Simulation summary

[harmonic transition-state theory on RPBE//rev-vdW-DF2] *CHCC + *O → *CCC + *OH on Mo(111): log10 of the forward reaction rate per site in s⁻¹ at unit coverages and 200 °C = 0.2, log10 of the forward reaction rate per site in s⁻¹ at unit coverages and 300 °C = 2.5, log10 of the forward reaction rate per site in s⁻¹ at unit coverages and 400 °C = 4.1, log10 of the reverse rate constant in s⁻¹ at 300 °C, per site at unit coverages = 11.1
[RPBE ΔSCF on r2SCAN+rVV10 geometries] CoSi2(111) (bare, Si-Co-Si termination), C atom (bonded to 2 H, N and C; one of 4 alike) of intact adsorbed Hf(NEtMe)4, coverage 0.91 per nm² (remark: not checked against measurements; the hole is probably overscreened in this small cell; a charge-transfer final state, so the main line may lie higher): core-level C 1s binding-energy shift (relative to C bonded to 2 H, N and C in gaseous Hf(NEtMe)4, after adding the adsorbate-free surface's work function) = 0.62 eV
[r2SCAN meta-GGA] In-Ga-Zn oxide (amorphous, 1:1:4 metal atomic ratio), O atom (bonded to 1 In and 2 Zn; 3.91 Å from the defect) at interstitial H (charge -1; as a hydroxyl; nearest metals Zn at 2.3 Å, In at 2.6 Å, Ga at 2.7 Å, In at 2.8 Å and Ga at 2.8 Å) (remark: not checked against measurements; a learned potential made the glass; it may ionize in a larger cell; metals trap two of the electrons, and in HSE06 such forms are almost never as stable as charge +1; without the cell's charged background, about 0.2 eV higher per unit of positive charge; with the core hole its sign may differ): initial-state contribution to the O 1s binding energy shift from the average over O atoms in the defect-free film = -0.42 eV, change in the atom's initial-state O 1s binding energy on introducing the defect = -0.27 eV
[r2SCAN+rVV10] Si2N2O glass, reaction Si-N + H2O → Si-OH + H-N of one molecule with one Si-N bond, at one 1.87 Å bond picked for a low product, with the attacked Si bonded to 1 O and 3 N, and the leaving N to 3 Si at angles of 89° and 153° to the bond (remark: not checked against measurements; a learned potential made the glass): ΔE(free molecule + empty glass → pre-reaction complex) = -0.51 eV
[HSE06 on r2SCAN geometries] In-Ga-Zn oxide (amorphous, 10:1:1 metal atomic ratio), In atom (bonded to 5 O; 3.56 Å from the defect) at an O vacancy holding two H (charge 0; as two H on metals; the missing O was bonded to 2 In, 1 Ga and 1 Zn; nearest metals Ga at 2.2 Å, Zn at 2.2 Å, In at 2.2 Å, In at 2.3 Å and In at 3.6 Å) (remark: such values missed their lab check, which had only other elements; a learned potential made the glass): indium-115 quadrupolar coupling C_Q = -129 MHz
[DD-PBE0 on HSE06 geometries] zinc-blende SiGe, silicon vacancy paired with a boron substitutional on silicon, an ordered alloy, charge 0, spin 1/2, about Cs symmetry, nucleus: Si with 4 Ge at 2.39 to 2.44 Å, 5.91 Å from the atom with the most spin, mean of 2 alike: spin density integrated over the atom's Voronoi cell = 0.032 electrons
[r2SCAN+rVV10//rev-vdW-DF2] surface reaction cyclo[CH(SiH)CHCHCHCH](ads) → Cp(ads) + SiH(ads) on Si-terminated MnP-type RhSi(011) (b < a < c setting) (remark: not checked against measurements): ΔE of reaction with adsorbates at infinite separation = 0.56 eV
[ωB97M-V//ωB97X-D3(BJ)] gas-phase dissociation MoCl(NCMe)2⁻ (rearranged) → Mo(NCMe)2 + Cl⁻, NCMe: acetonitrile (remark: not checked against measurements; spin-contaminated): energy of dissociation at 0 K = 2.75 eV
[HSE06 + Boltzmann transport with a constant relaxation time] ScNi2Si2 [I4/mmm], r2SCAN structure (remark: the same calculation in r2SCAN missed its lab check on Hall coefficients for a constant mean free path): ordinary R_H at 295 K (H ∥ a, low-field limit, negative if electron-like) = 1.12 ×10⁻¹⁰ m³/C, ordinary Hall resistivity per unit field ρ_H/B at 295 K for weak B along c (negative for electron-like conduction) = -0.697 ×10⁻¹⁰ m³/C, direction-averaged ordinary low-field Hall coefficient R_H at 295 K (negative for electrons) = 0.514 ×10⁻¹⁰ m³/C
[r2SCAN+rVV10] freestanding (001)-oriented tetragonal HfO2 (P42/nmc) thin film with a thickness of 8 cation layers, indexed on a 3.6 × 3.6 × 5.2 Å cell, in-plane lattice relaxed, with areas as cut, bare (remark: not checked against measurements; the film left that phase as it relaxed, and what it became depends on the search): surface excess energy per unit area relative to the parent crystal, averaged over both sides = 1.205 J/m², E − E(bulk monoclinic P21/c) = 366.7 meV per cation, absolute difference in E_vac between the top and bottom surfaces = 0.00 eV
[r2SCAN+rVV10] polar Pca2₁ HfO2 containing Ba on 3.12% of cation sites together with compensating O-site vacancies on 1.56% of O sites, (111) film at +1% biaxial strain, one quasi-random Hf31BaO63 cell, uniform polarization reversal through the tetragonal structure (remark: the tetragonal structure is distorted): mean anion shift relative to the cation sublattice = 0.513 Å, anion effective charge Z_eff averaged over its displacement = -1.95 e
[PBEsol + Kubo-Greenwood] ScAl [Pm-3m], site-exchange disorder, long-range order parameter 0.75, where 1 is ordered and 0 random, atoms at rest, averaged over directions (remark: not checked against measurements; run without spin, though such a defect may be magnetic): ρ_0 = 153 micro-ohm cm